Calculated properties

Within rev-vdW-DF2//r2SCAN+rVV10, the etch step Br(g) → Br (on its neighbour Ge), with none of the surface's bonds parted (the first reaction of Br• near the Ge-Ge back bond of (*Ge)GeBr3; once the site has reacted with 2 HBr) on mono-H-terminated Ge(100)-(2×1) (one H bonded to each dimer atom) (1.28 nm² cell) (remark: r2SCAN+rVV10 missed its lab check on barriers; a barrierless path may exist; a lower path may exist; another bond may react more easily; its electronic state is in doubt; semilocal DFT tends to lower or remove radicals' barriers; the etchant has already bound at the start; the saddle may be that of another motion; without the halogen atom's spin-orbit coupling) is found to have a transition-state energy (relative to the separated reactants) of -1.06 eV. Within r2SCAN+rVV10, the etch step *GaF2 + HCl(g) → *GaF2-Cl + H (on 1 O) (HCl splitting its H-Cl bond) on fluorinated β-Ga2O3(010) with 2.9 terminal and 8.7 bridging F per nm² (at a site with one Ga that starts bonded to F at 1.75, F at 1.99, O at 1.87, O at 1.87 and O at 2.05 Å, 1.37 nm² cell) (remark: the surface is metastable, as it has a lower form) is found to have a length of the new Ga-Cl bond in the product of 2.20 Å. the gas-phase reaction MoCl5(NiPr2) → MoCl5 + NiPr2 was studied in ωB97M-V//PBE0-D3(BJ) (remark: not checked against measurements; unsure, as CCSD(T) disagrees; spin-contaminated), where its Gibbs energy of reaction at 298 K and 1 bar equals 20 kJ/mol and its Gibbs energy of reaction at 500 K and 1 bar equals -23 kJ/mol. The Hf-Hf pair (Hf_Ge–Hf_Ge) in α-quartz GeO2 (#152) (charge +1, spin 1/2, about C1 symmetry, nucleus: Hf with 4 O at 1.91 to 2.09 Å, part of the defect, 2.09 Å from the atom with the most spin) was studied in r2SCAN on HSE06 geometries (remark: a lower, rearranged state exists), where its net spin on the atom (in its Voronoi cell) equals -0.008 electrons. Within harmonic transition-state theory on RPBE//rev-vdW-DF2, the reaction AlH2(dmap)* → AlH(dmap)* + H* on Al-terminated NiAl(100) (dmap: 1-dimethylamino-2-propoxide) is found to have a log10 of the forward rate constant in s⁻¹ (200 °C) of 8.2, a log10 of the forward rate constant in s⁻¹ (300 °C) of 9.2, a log10 of the forward rate constant in s⁻¹ (400 °C) of 9.8, a log10 of the backward rate constant in s⁻¹ (300 °C, per site at unit coverages) of 9.0 and a log10 of the reaction probability per collision from the gas (300 °C) of 0.0. W diffusion along the Σ7 (0001) twist grain boundary in hcp Ru was studied in RPBE (remark: the same calculation in r2SCAN missed its lab check), where its segregation energy from its most stable site in bulk Ru (negative if bound) equals -0.11 eV. Within vdW-DF2, SnCl4 adsorbed at the bare (100) face of cubic TaN, distorted (coverage 0.65 per nm², intact) (remark: the same calculation in r2SCAN+rVV10 missed its lab check; partly dissociated, with a bond stretched by over 18%; the thin slab distorts; the surface is metastable, as it has a lower form; at best metastable, as a reacted form is lower in r2SCAN+rVV10) is found to have an adsorption energy (negative if bound) of -6.39 eV. zinc blende GaN with Be on 4.17% of the cation sites and Sn on 4.17% of the cation sites (stress-free, one quasi-random Ga44Be2Sn2N48 cell) was studied in HSE06 on r2SCAN+rVV10 geometries (remark: this method missed its lab check), where its theoretical band gap (counting any defect levels) equals 2.77 eV.